Simulation summary

| compound | space group | functional | result |
|---|---|---|---|
| U3SrK4O12 | Im-3m, cubic | DFT-r2SCAN | K_0 104 GPa |
| NpInCsF6 | P312, trigonal | r2SCAN+U | Np 6d PDOS per atom integrated over occupied states 1.2; DOS-weighted average of E − E_VBM over occupied Np 6d states -4.57 eV; Np 5f PDOS per atom integrated over occupied states 3.6; DOS-weighted average of E − E_VBM over occupied Np 5f states -0.97 eV; F 2p PDOS per atom integrated over occupied states 5.5; DOS-weighted average of E − E_VBM over occupied F 2p states -3.81 eV |
| Ba2CeNbO6 | C2/m | r2SCAN+U | ΔH_f -3.40 eV per atom |
| VTaTe4 | P2/m, monoclinic | r2SCAN+rVV10 | elastic constant C46 -0.1 GPa |
| Ir4MnCa2Ge3 | P-4m2, tetragonal | DFT-r2SCAN | plasma energy ħω_p 2.72 eV; root-mean-square Fermi velocity 4.00 ×10⁵ m/s; product of electrical resistivity ρ and carrier mean free path λ 27.8 ×10⁻¹⁶ Ω m²; minimum plasma frequency 2.64 eV; largest intraband plasma frequency 2.89 eV; ρλ product along the best axis 25.0 ×10⁻¹⁶ Ω m² |
| Au5Zn7 | C2/m | DFT-r2SCAN | ρλ product along the least favorable axis 19.6 ×10⁻¹⁶ Ω m² |
| InCo5Ti4 | P4/mmm, tetragonal | DFT-r2SCAN | average interband dielectric loss factor ε″ over the 800–2500 nm band 20 |
| Gd4Si3S12 | P2_1/c, monoclinic | DFT-r2SCAN | average Bader volume per Gd atom 17.1 Å3; average Bader volume per Si atom 5.3 Å3; average Bader volume per S atom 30.0 Å3 |
| Ca9Bi3N2 | P-3m1 | r2SCAN+rVV10 | electric field gradient V_zz at N 0.04 ×10²¹ V/m²; η_Q(N) 0.00; absolute value of eQV_zz/h at the nitrogen nucleus 0.021 MHz; highest ν_NQR(N) 0.016 MHz |
| Sc5CS4 | I4/mmm | DFT-r2SCAN | ρλ product along the least favorable axis 30.7 ×10⁻¹⁶ Ω m² |
| SnIn2LaTe4 | P2/m, monoclinic | r2SCAN+rVV10 | N(E_F) 0.51 per eV per atom |
| CuHf3Si3 | C2/m, monoclinic | DFT-r2SCAN | CIELAB lightness 76; CIELAB red-green coordinate a* 1; colour coordinate b* 5; CIE 1976 a,b chroma 5 |
| HfSiP | P4/nmm, tetragonal | DFT-r2SCAN | plasma energy ħω_p 5.44 eV; root-mean-square Fermi velocity 8.25 ×10⁵ m/s; product of electrical resistivity ρ and carrier mean free path λ 14.5 ×10⁻¹⁶ Ω m²; minimum plasma frequency 2.59 eV; largest intraband plasma frequency 6.41 eV; ρλ product along the best axis 10.7 ×10⁻¹⁶ Ω m² |
| ZnRhRuTi | P4mm, tetragonal | DFT-r2SCAN | plasma energy ħω_p 4.61 eV; root-mean-square Fermi velocity 4.86 ×10⁵ m/s; product of electrical resistivity ρ and carrier mean free path λ 12.2 ×10⁻¹⁶ Ω m²; minimum plasma frequency 4.43 eV; largest intraband plasma frequency 4.70 eV; ρλ product along the best axis 11.8 ×10⁻¹⁶ Ω m² |
| IrPd2S2 | Ibam, orthorhombic | DFT-r2SCAN | average interband dielectric loss factor ε″ over the 800–2500 nm band 24 |
| In3AgLa | C2/m, monoclinic | DFT-r2SCAN | ⟨q_Bader⟩(La) 1.38 e; ⟨q_Bader⟩(Ag) -0.58 e; ⟨q_Bader⟩(In) -0.27 e |